Ni at the coincidence heterointerface of Rh(111) on Si-terminated 3C-SiC(111), solute coverage 1 atom per 0.75 nm², 4:3 coincidence cell, 30° rotation, SiC strained 0.7% and 0.7% by DFT (PBEsol) (remark: not checked against measurements; an idealized interface, with no sites tried inside the SiC) -> E_seg,min (from a bulk Rh substitutional site, negative if bound) -0.10 eV
wet acid-etch step hydrolysing the Hf-O bond of Hf(OH)3-OSi(OH)3, a cluster model of Hf silicate, with H3O⁺ in water, microsolvated by 3 additional H2O, c(etchant) = 1 mol/L, bond hydrolysis by ωB97M-V/C-PCM//B3LYP-D4 (remark: this method missed its lab check; the metal has fewer neighbors than in many solids, so may react far more easily than its film; the metal may hold too few waters; ωB97M-V's barriers on metals are below measured ones; forms with a further bridge, which can be much lower, were left out) -> largest free energy barrier at 25 °C measured from the reactants or any preceding minimum 59.7 kJ mol⁻¹, log10 of the Eyring rate constant per bond (s⁻¹) at 25 °C and 1 M etchant 2.3
pyridine adsorbed on fluorinated α-Al2O3(1-102), with 8.2 terminal F and 8.2 bridging F per nm², adsorbed as the whole molecule, 0.82 per square nanometre by r2SCAN+rVV10 (remark: the surface is metastable, as it has a lower form; a bond of the surface opens) -> adsorption-induced deformation energy of the surface 1.17 eV, adsorbate preparation energy 0.05 eV, interaction energy (E_int) of the distorted fragments, adsorbate and surface -3.84 eV, nonlocal correlation contribution to the adsorption energy (dispersion) -0.30 eV
ruthenium in P63/mmc, B_i-O_i defect pair, pair at 4.14 Å in a cell of 96 lattice sites, no bridging host atoms, 6 Ru in the first shell of B, 4 in that of O by r2SCAN meta-GGA (remark: not checked against measurements; may not be converged with the cell's size) -> Eb (positive if bound) 0.048 eV